Simulation summary

We ran PBEsol on Li2SnCl6 (Fm-3m, No. 225) (remark: doubtful) and found that its directionally averaged hole effective mass (harmonic mean) is 1.238 m0.